Q: What does vdW-DF3-opt1 give for W2MoCo3 (space group Pmm2, #25) (+2.4% isotropic strain within the (010) plane)?
A: The DOS within ~0.2 eV of EF is 1.202 states/eV per atom.

Task: estimate the HSE06+D3(BJ) result for C3S8 (space group P-1, #2) (at 1 gigapascals).
Answer: calculated band gap 2.10 eV

Q: What does r2SCAN+D3(BJ) give for CdPt5Pd2 (space group I4/mmm, #139) (sheared by +5.4% between the [001] and [100] axes)?
A: The DOS within ~0.2 eV of EF is 1.043 states/eV per atom and the tangential stress is 4.667 GPa.

Q: What does WC give for Mo2FeB2 (space group P4/mbm, #127) (+2.4% isotropic strain within the (110) plane)?
A: The DOS within ~0.2 eV of EF is 0.561 states/eV per atom, the spin polarisation near the Fermi level is -28.47 % and the largest atomic spin magnetic moment is 1.755 μ_B.

Task: estimate the r2SCAN result for NbTa4Mo (space group C2/m, #12).
Answer: calculated band gap 0.00 eV

Q: What does LDA give for HgAt (space group Fm-3m, #225)?
A: The DOS within ~0.2 eV of EF is 0.655 states/eV per atom and the mean Fermi velocity ⟨vF⟩ is 6.670 10⁵ m/s.

Q: What does HSE12s give for ordered In0.25Al0.75As0.25Sb0.75 (space group P3m1, #156) (with the lattice vectors of GaAl3AsSb3)?
A: The calculated minimum direct band gap is 1.119 eV.

Q: What does HSE06+D3(BJ) give for C22H32Se4 (space group P-1) (on the lattice of C22H32S4)?
A: The calculated band gap is 2.25 eV.